We ran RPBE//rev-vdW-DF2 on the reaction Ru(EtCp)(dmpd)* → Ru(CH3C(CH2)CC(CH2)CH3)(EtCp)* + H* on Ru(10-11) (dmpd: 2,4-dimethylpentadienyl) (remark: this method puts whole depositions too far uphill) and found that its reaction energy (each species adsorbed separately) is -2.33 eV.
When the reaction Ru(chd)(CO)3 → Ru(chd)(CO)2* + CO (Ru(chd)(CO)3 = tricarbonyl(1,3-cyclohexadiene)ruthenium) on H-passivated Si(100)-2×1 with each dimer atom bonded to one H (cell footprint 1.18 nm²) is calculated with r2SCAN+rVV10 (remark: not checked against measurements), the reaction energy (from the separated reactants to the adsorbed products) is 0.35 eV, the reaction energy (from the separated reactants to the separated products) is 0.49 eV and the desorption energy of the gaseous product is 0.14 eV.
When the reaction CH3C(CH2)(CH3)NH2* → CH3C(CH)(CH3)NH2* + H* on Mo(110) is calculated with RPBE//rev-vdW-DF2 (remark: not checked against measurements), the reaction energy (each species adsorbed separately) is -0.49 eV.
When the reaction MoOCl3* → MoCl3* + O* on Mo/Si-terminated tetragonal MoSi2(110) is calculated with r2SCAN+rVV10//rev-vdW-DF2 (remark: this method puts whole depositions too far uphill), the reaction energy (each species adsorbed separately) is 0.01 eV.
When the reaction Ge2H6 → GeH2(GeH3)* + H* on chlorine-passivated Si₀.₅Ge₀.₅(100)-(2×1) surface with a single Cl on every dimer atom (cell footprint 1.22 nm²) is calculated with r2SCAN+rVV10 (remark: not checked against measurements; one random arrangement of the alloy), the reaction energy (from the separated reactants to the adsorbed products) is 0.19 eV.
We ran RPBE//r2SCAN+rVV10 on the reaction Hf(MeCp)2Me2 → Hf(MeCp)2Me* + Me* (Hf(MeCp)2Me2 = dimethylbis(methylcyclopentadienyl)hafnium) on W(110) (clean surface) (cell footprint 1.13 nm²) (remark: not checked against measurements) and found that its reaction energy (from the separated reactants to the adsorbed products, with the surface annealed) is -1.17 eV.
When the reaction O-H* + HfCl4 → O-HfCl3* + HCl at a full inhibitor layer of (dimethylamino)trimethylsilane (bound by SiMe3(NMe2) + H* → SiC3H9* + C2H7N; 2.5 per nm²), less one molecule per cell, on amorphous HfO2 with 6.7 OH per nm² (1.19 nm² cell) is calculated with optB88-vdW//r2SCAN+rVV10 (remark: not checked against measurements; one patch of a glass that a learned potential made; other bonds change too), the reaction energy (from the separated reactants to the separated products) is -0.86 eV.
We ran optB88-vdW//rev-vdW-DF2 on the reaction Ir(cyclo[CH2CH2CHCHCH2CHCHCH])(EtCp)* → Ir(EtCp)* + cyclo[CH2CH2CHCHCH2CHCHCH]* on Al/Ir-terminated IrAl(110) (remark: this method puts whole depositions too far uphill) and found that its reaction energy (each species adsorbed separately) is -0.37 eV.
When the reaction SiH2* → SiH* + H* (decomposition of an adsorbed fragment; the group's H moves to a surface Si atom that is bonded to its site) bridging neighbouring atoms of two dimers in one row (Si and Si) on otherwise bare Si(001)-(2×1) with one P atom immediately beneath the site (cell cross-section 2.36 nm² parallel to the surface) is calculated with HSE06-D3(BJ)//r2SCAN+rVV10 (remark: not checked against measurements), the reaction energy is 0.12 eV and the reaction energy (to the product, at the best site found) is -0.25 eV.
When the reaction CH2CCH* → CH2C* + CH* on Ru/Si-terminated CsCl-type RuSi(110) is calculated with optB88-vdW//rev-vdW-DF2 (remark: not checked against measurements), the reaction energy (each species adsorbed separately) is 0.04 eV.
We ran r2SCAN+rVV10//rev-vdW-DF2 on the reaction H2* + Br* → HBr* + H* on Si-terminated C49-TiSi2(021) (axes a < c < b) (remark: not checked against measurements) and found that its reaction energy (each species adsorbed separately) is 0.97 eV.
When the H-transfer step from adsorbed CH₃C(O)NCH to the Rh(111) surface, CH₃C(O)NCH* → CH₃C(O)NC* + H* is calculated with r2SCAN+rVV10//rev-vdW-DF2 (remark: not checked against measurements; the slab's lower magnetic state isn't used), the reaction energy (each species adsorbed separately) is -0.38 eV.
When the reaction [C4H9S]* + Ru(EtCp)2 → EtCp* + [C4H9S]Ru(EtCp) (Ru(EtCp)2 = bis(ethylcyclopentadienyl)ruthenium) at a full inhibitor layer of butanethiol (bound by BuSH + OH* → C4H9S* + H2O; 2.7 per nm²) on amorphous TiO2 with 4.1 OH per nm² (1.46 nm² cell) is calculated with optB88-vdW//r2SCAN+rVV10 (remark: not checked against measurements; one patch of a glass that a learned potential made; the separated products may be too high), the reaction energy (from the separated reactants to the separated products) is 1.63 eV.
When the splitting of surface-bound MoO(NH)Cl into surface-bound MoONCl and one hydrogen adatom on the (001) face of beta-Mo₂N terminated by molybdenum and nitrogen is calculated with rev-vdW-DF2 (remark: this method puts whole depositions too far uphill), the reaction energy (each species adsorbed separately) is -0.22 eV.
We ran ωB97M-V//r2SCAN+rVV10 on the reaction O-H* + MoO2Br2 → O-MoO2Br* + HBr on methylated a-SiO₂ representing SiOCH, with surface densities of 2.8 nm⁻² for Si-CH₃ and 1.4 nm⁻² for OH (cell footprint 1.45 nm²) (remark: not checked against measurements; one patch of a glass that a learned potential made; the slab may have a lower form) and found that its reaction energy (from the separated reactants to the adsorbed products) is -0.40 eV, its reaction energy (from the separated reactants to the separated products) is -0.09 eV and its desorption energy of the gaseous product is 0.31 eV.
We ran r2SCAN+rVV10 on the reaction N-H* + MoCl5 → N-MoCl4* + HCl at a full inhibitor layer of octylphosphonic acid (bound by OctPO3H2 + NH2* → PC8H18O3* + NH3; 4.3 per nm²), less one molecule per cell, on amorphous Si₃N₄ with surface densities of 4.3 NH₂ and 4.3 NH per nm² (cell footprint 1.16 nm²) (remark: not checked against measurements; its edge-sharing tetrahedra may be unusually reactive; one patch of a glass that a learned potential made; the reference layer relaxed to a lower form; the slab has a lower form) and found that its reaction energy (from the separated reactants to the separated products) is 2.11 eV.
When the reaction TaNI2* → TaNI* + I* on N-terminated ε-TaN(10-11) is calculated with RPBE//rev-vdW-DF2 (remark: this method puts whole depositions too far uphill), the reaction energy (each species adsorbed separately) is -0.15 eV.
When cleavage of iodine from surface-bound AlH₃I, with AlH₃ and I both staying adsorbed, on Al₃Ta(110) terminated by aluminum is calculated with rev-vdW-DF2 (remark: this method puts whole depositions too far uphill), the reaction energy (each species adsorbed separately) is -0.11 eV.
When the elementary step CN* → C* + N* on Al₃Sc(111) (Al/Sc-terminated) is calculated with optB88-vdW//rev-vdW-DF2 (remark: not checked against measurements; the surface itself rearranges; an adsorbed atom has sunk below the surface), the reaction energy (each species adsorbed separately) is -0.96 eV.
We ran r2SCAN+rVV10//rev-vdW-DF2 on the reaction SiOC(CH3)(CHC(CH3)(O))* → acac* + Si* on Si-terminated IrSi(011) (axes b < a < c) (acac: acetylacetonate) (remark: not checked against measurements) and found that its reaction energy (each species adsorbed separately) is 0.13 eV.
When the reaction Cl* + H* → HCl(g) (recombinative desorption) at neighbouring atoms of two dimers in one row (Ge-Cl and Ge-H) on otherwise clean germanium(001)-2×1 with one boron atom bonded to the first atom as its dimer partner (cell cross-section 2.56 nm² parallel to the surface) is calculated with RPBE//r2SCAN+rVV10 (remark: not checked against measurements), the reaction energy (to the separated products) is 1.15 eV, the reaction energy (to the adsorbed products, before desorption) is 1.16 eV and the desorption energy of the gaseous product is -0.01 eV.
We ran r2SCAN+rVV10 on the reaction Si-N + HF → Si-F + H-N of one molecule with one Si-N bond in amorphous SiBCN with 8% H (modelled as Si28B24N54C8H10) (lowest found in a search over such bonds) (remark: this method missed its lab check on reaction energies; the glass is a bond-switching model; this glass's gap and easiest reactions may be those of defects) and found that its reaction energy (from the free gas and the empty glass, negative if favourable) is -3.05 eV.
When the reaction [C3H7O]* + MoCl5 → Cl* + [C3H7O]MoCl4 at a full inhibitor layer of isopropanol (bound by iPrOH + OH* → C3H7O* + H2O; 3.6 per nm²), less one molecule per cell, on amorphous Al2O3 with 7.2 OH per nm² (1.11 nm² cell) is calculated with HSE06-D3(BJ)//r2SCAN+rVV10 (remark: not checked against measurements; one patch of a glass that a learned potential made; the slab has a lower form), the reaction energy (from the separated reactants to the adsorbed products) is -1.76 eV and the reaction energy (from the separated reactants to the separated products) is -0.64 eV.
When the reaction MoF6 → MoF5* + F* on amorphous WO₃ with 4.1 × 10¹⁴ OH/cm² (model of W native oxide) (cell footprint 1.46 nm²) is calculated with rev-vdW-DF2//r2SCAN+rVV10 (remark: not checked against measurements; one patch of a glass that a learned potential made), the reaction energy (from the separated reactants to the adsorbed products) is -0.78 eV.